Q: What does r²SCAN give for Gd3SbO3 (space group C2/m) (at 600 K)?
A: The ω at 50% κ$_{ph}$ accumulation is 46 1/cm and the ω at 90% κ$_{ph}$ accumulation is 151 1/cm.

Task: estimate the r²SCAN result for Y$_2$O(CN$_2$)$_2$ (space group C2/c, no. 15) (for T = 300 K).
Answer: κ$_{ph}$ 4.6 W/mK, isotopically pure lattice thermal conductivity 4.6 W/mK, lattice contribution to the thermal conductivity with 100 nm grains 3.4 W/mK, lattice thermal diffusivity 1.9 mm²/s, isochoric volumetric heat capacity 2.37 MJ/(m³ K) and anharmonic linewidth/frequency (heat-capacity-weighted, %) 2.0

Q: What does r²SCAN give for KP4N7 (space group Pnma) (at 600 K)?
A: The ω at 50% κ$_{ph}$ accumulation is 128 1/cm and the ω at 90% κ$_{ph}$ accumulation is 449 1/cm.

As measured, CaGa2O4 (phase not stated) has a refractive index of 1.751 (at 589 nm, least principal value).
Task: estimate the HSE result for monoclinic calcium gallate.
Answer: clamped-ion dielectric permittivity ε(∞) 3.09, n 1.76, birefringence δ 0.050, below-gap reflectance 0.076 and electronic polarizability volume 9.08 Å³ per formula unit